Task: estimate the rev-vdW-DF2 result for a V_Mo⁰ center in WMoO6 [Pm] (32-atom simulation cell, with respect to the elemental phases).
Answer: E_f 10.85 eV

Task: estimate the DFT-PBE result for an As_Co⁰ center in skutterudite cobalt triarsenide (Co-rich limit, 32-atom supercell).
Answer: E_f 3.64 eV

Task: estimate the SevenNet-0 (machine-learned potential) result for a V_S⁰ center (site 2 of 3) in Hf2S3Te [P3m1] (24-atom simulation cell, with respect to the elemental phases) (remark: doubtful: it includes the strain energy of another functional's geometry).
Answer: E_f 3.44 eV

Q: What does PET-OMat-S+D3(BJ) (machine-learned potential) give for a V_Ga⁰ center (site 2 of 2) in In3GaSe4 [P3m1] (48-atom simulation cell, with respect to the elemental phases)?
A: The E_f is 1.91 eV.

Q: What does DFT-PBE give for a neutral Te interstitial in NaSbTe2 [R-3m] (28-atom cell, from the pure elements) (remark: doubtful: it includes the strain energy of another functional's geometry)?
A: The E_f is 2.05 eV.

Q: What does DFT-PBE give for a V_N⁰ center (3-fold site) in Si2CN4 [Aea2] (28-atom simulation cell, with respect to the elemental phases)?
A: The E_f is 5.00 eV.

Q: What does DFT-r2SCAN give for a V_Al⁰ center (site 2 of 2) in C14 zirconium dialuminide (Al-rich limit, 36-atom supercell)?
A: The E_f is 2.34 eV.

Task: estimate the DFT-PBEsol result for an O_i⁰ center in ZrTa4C5 [I4/m] (30-atom simulation cell, with respect to the elemental phases).
Answer: E_f 1.60 eV

Task: estimate the DFT-PBE result for an As_Al⁰ center in CuAu-ordered InAlAs2 [P-4m2] ((001) biaxial strain ε = +2%, 32-atom cell, relative to the pure elements).
Answer: E_f 1.95 eV

Q: What does DFT-PBE give for a Cu_i⁰ center in LaScTa2O8 [Cm] (24-atom simulation cell, with respect to the elemental phases)?
A: The E_f is 3.06 eV.

Q: What does vdW-DF-C09 give for a V_Si⁰ center (site 3 of 8) in GeSi2 [P3m1] (Ge-rich limit, 48-atom supercell) (remark: doubtful: it includes the strain energy of another functional's geometry)?
A: The E_f is 2.49 eV.

Task: estimate the PET-MAD-S 1.6 (machine-learned potential) result for a V_Si⁰ center (site 5 of 9) in Ge5Si9 [R3m] (Si-rich limit, 42-atom supercell).
Answer: E_f 3.28 eV

Q: What does DFT-PBE give for a V_N⁰ center (site 2 of 3) in Nb8CN7 [P-3m1] (32-atom simulation cell, with respect to the elemental phases)?
A: The E_f is 2.65 eV.

Q: What does revPBE+D3(BJ) give for a neutral Cu vacancy (6-fold site) in SrCu5 [P6/mmm] (under +3% of biaxial strain in the (0001) plane, 36-atom cell, Sr-rich) (remark: doubtful: it includes the strain energy of another functional's geometry)?
A: The E_f is 1.24 eV.

Task: estimate the DFT (LDA) result for a V_Y⁰ center in rock-salt yttrium monosulfide [Fm-3m] (Y-rich limit, 32-atom supercell) (remark: doubtful: it includes the strain energy of another functional's geometry).
Answer: E_f 1.95 eV

Task: estimate the SevenNet-l3i5 (machine-learned potential) result for an O_i⁰ center in NbSiC2 [P63mc] (32-atom simulation cell, with respect to the elemental phases).
Answer: E_f 0.21 eV

Q: What does PET-OMat-S (machine-learned potential) give for a Si_Co⁰ center in IrCoSi2 [P21] (32-atom simulation cell, with respect to the elemental phases)?
A: The E_f is 3.52 eV.

Q: What does rev-vdW-DF2 give for a neutral O vacancy (site 6 of 6) in monoclinic WO3 [P21/c] (32-atom cell, W-rich) (remark: doubtful: it includes the strain energy of another functional's geometry)?
A: The E_f is 1.56 eV.

Task: estimate the PET-MAD-S 1.6 (machine-learned potential) result for a neutral Ga vacancy (site 2 of 2) in InGa5As6 [P31m] (36-atom cell, from the pure elements).
Answer: E_f 3.50 eV

Task: estimate the DFT-r2SCAN result for a V_S⁰ center (6-fold site) in barium hafnium sulfide [I4/mcm] (30-atom simulation cell, with respect to the elemental phases).
Answer: E_f 3.91 eV

Task: estimate the DFT (LDA) result for a V_Th⁰ center in ThSc3As4 [Pm-3m] (32-atom simulation cell, with respect to the elemental phases) (remark: doubtful: it includes the strain energy of another functional's geometry).
Answer: E_f 4.62 eV

Task: estimate the DFT (LDA) result for a V_Nb⁰ center in lithium niobite (LiNbO2) (32-atom simulation cell, with respect to the elemental phases) (remark: doubtful).
Answer: E_f 4.27 eV

Q: What does DFT (LDA) give for a V_As⁰ center in C2As2Te [P-3m1] (35-atom simulation cell, with respect to the elemental phases) (remark: doubtful: it includes the strain energy of another functional's geometry)?
A: The E_f is 3.13 eV.

Q: What does PET-OMat-S (machine-learned potential) give for a neutral As interstitial in InGa3As4 [P-43m] (32-atom cell, from the pure elements)?
A: The E_f is 2.58 eV.